DFT results

crystal & symmetry & theory & remark & result \\
\hline
MoPt2-type Pt₂W & - & r2SCAN & metallic, and in good metals electrons carry most of the heat & electronic part of the thermal conductivity at 300 K derived from the electrical resistivity via the W–F law 45 W/mK; Pugh's ductility index (B/G) 2.14; compressional wave velocity 4.95 km/s; shear-wave speed cs 2.66 km/s; average sound velocity 2.97 km/s; θD 357 K; minimal lattice thermal conductivity (k_min) 0.93 W/mK \\
CaLa4Te5 & I4/mmm & r2SCAN+rVV10 & metallic, and in good metals electrons carry most of the heat & Wiedemann–Franz estimate of the electron thermal conductivity in r2SCAN at 300 K 18 W/mK; Pugh's ductility index (B/G) 2.22; compressional wave velocity 3.84 km/s; shear-wave speed cs 2.04 km/s; average sound velocity 2.28 km/s; θD 211 K; minimal lattice thermal conductivity (k_min) 0.42 W/mK \\
CuPdLaGe₂ & No. 119 & r2SCAN & metallic, and in good metals electrons carry most of the heat & electronic part of the thermal conductivity at 300 K derived from the electrical resistivity via the W–F law 46 W/mK; Pugh's ductility index (B/G) 2.19; compressional wave velocity 4.66 km/s; shear-wave speed cs 2.48 km/s; average sound velocity 2.78 km/s; θD 311 K; minimal lattice thermal conductivity (k_min) 0.76 W/mK \\
Ga₂Rh₃Nb & No. 123 & r2SCAN & metallic, and in good metals electrons carry most of the heat & electronic part of the thermal conductivity at 300 K derived from the electrical resistivity via the W–F law 69 W/mK; Pugh's ductility index (B/G) 2.18; compressional wave velocity 5.88 km/s; shear-wave speed cs 3.14 km/s; average sound velocity 3.50 km/s; θD 431 K; minimal lattice thermal conductivity (k_min) 1.2 W/mK \\
ZrTiAg & P4/nmm & r2SCAN & metallic, and in good metals electrons carry most of the heat & electronic part of the thermal conductivity at 300 K derived from the electrical resistivity via the W–F law 23 W/mK; Pugh's ductility index (B/G) 2.65; compressional wave velocity 4.82 km/s; shear-wave speed cs 2.42 km/s; average sound velocity 2.71 km/s; θD 301 K; minimal lattice thermal conductivity (k_min) 0.75 W/mK \\
Pd₄Ba₃As₄ & No. 12 & r2SCAN & metallic, and in good metals electrons carry most of the heat & Wiedemann–Franz estimate of the electron thermal conductivity in PBEsol at 300 K 6.3 W/mK; Pugh's ductility index (B/G) 2.51; compressional wave velocity 3.89 km/s; shear-wave speed cs 1.98 km/s; average sound velocity 2.22 km/s; θD 231 K; minimal lattice thermal conductivity (k_min) 0.53 W/mK \\
FeTaP & No. 62 & r2SCAN & metallic, and in good metals electrons carry most of the heat & electronic part of the thermal conductivity at 300 K derived from the electrical resistivity via the W–F law 16 W/mK; Pugh's ductility index (B/G) 1.80; compressional wave velocity 6.45 km/s; shear-wave speed cs 3.65 km/s; average sound velocity 4.05 km/s; θD 521 K; minimal lattice thermal conductivity (k_min) 1.4 W/mK \\
Mo₅Nb & No. 65 & r2SCAN & metallic, and in good metals electrons carry most of the heat & electronic part of the thermal conductivity at 300 K derived from the electrical resistivity via the W–F law 130 W/mK; Pugh's ductility index (B/G) 2.24; compressional wave velocity 6.41 km/s; shear-wave speed cs 3.39 km/s; average sound velocity 3.79 km/s; θD 448 K; minimal lattice thermal conductivity (k_min) 1.2 W/mK \\
Pt₃Te₂ & No. 155 & r2SCAN & metallic, and in good metals electrons carry most of the heat & electronic part of the thermal conductivity at 300 K derived from the electrical resistivity via the W–F law 35 W/mK; Pugh's ductility index (B/G) 3.13; compressional wave velocity 3.58 km/s; shear-wave speed cs 1.69 km/s; average sound velocity 1.91 km/s; θD 205 K; minimal lattice thermal conductivity (k_min) 0.50 W/mK \\
Rh7Pt & Fm-3m & r2SCAN & metallic, and in good metals electrons carry most of the heat & electronic part of the thermal conductivity at 300 K derived from the electrical resistivity via the W–F law 120 W/mK; Pugh's ductility index (B/G) 1.85; compressional wave velocity 5.97 km/s; shear-wave speed cs 3.35 km/s; average sound velocity 3.72 km/s; θD 461 K; minimal lattice thermal conductivity (k_min) 1.2 W/mK \\
ZrNb2W & P4/mmm & r2SCAN & metallic, and in good metals electrons carry most of the heat & Wiedemann–Franz estimate of the electron thermal conductivity in PBEsol at 300 K 27 W/mK; Pugh's ductility index (B/G) 7.24; compressional wave velocity 4.26 km/s; shear-wave speed cs 1.46 km/s; average sound velocity 1.66 km/s; θD 186 K; minimal lattice thermal conductivity (k_min) 0.57 W/mK \\
AlGa₂Ta & No. 119 & r2SCAN & metallic, and in good metals electrons carry most of the heat & electronic part of the thermal conductivity at 300 K derived from the electrical resistivity via the W–F law 27 W/mK; Pugh's ductility index (B/G) 1.39; compressional wave velocity 5.55 km/s; shear-wave speed cs 3.36 km/s; average sound velocity 3.71 km/s; θD 443 K; minimal lattice thermal conductivity (k_min) 1.1 W/mK \\